Simulation summary

crystal  symmetry  case  functional  remark  result  observed
trigonal CdZn3S4  P3m1  neutral vacant S site (Va_S) (site 2 of 4), 32-atom cell, μi = μi(pure element)  PBE  doubtful  ΔEf 3.60 eV  -
tetragonal ScPO4  I-4  -  PBE  -  lattice parameter a 5.722 Å; unit-cell edge length c 8.094 Å; crystal density 1.754 g cm⁻³; average distance from each atom to its closest neighbor 1.614 Å; minimum nearest-neighbour distance 1.544 Å  ScPO4 (tetragonal, I41/amd): density = 3.7 g/cm³
HfZrSnSe6  -  free-standing 2D crystal  optB88-vdW  -  E_vac − E_CBM 5.50 eV  -
cubic HfTi3N4  Pm-3m  -  PBE  -  density of states N(E) averaged over approximately EF ± 0.4 eV 0.419 states/eV per atom  -
A-type Lu2O3(0001) slab  P-3m1  slab thickness = 11.4 Å  vdW-DF-C09  -  surface energy 1.15 J/m²  -
Ti2CSn MAX phase  -  at a (0001) biaxial strain of +1.6%, indices referred to the ordered structure's axes  r2SCAN  -  density of states N(E) averaged over approximately EF ± 0.4 eV 0.459 states/eV per atom  -
trigonal SrAlSnH(11-20) slab  P3m1  slab thickness = 4.5 Å  HSE06  -  E_vac − E_CBM 3.19 eV  -
rhombohedral NiHg2CdPb2(11-20) slab  R-3m  slab thickness = 7.0 Å  PBEsol  -  density of states N(E) averaged over approximately EF ± 0.2 eV 0.484 states/eV per atom  -